Simulation summary

When monoclinic Co₃Se₄ is calculated with DFT (PBEsol), the total magnetic moment per atom is 0.03 μB/atom.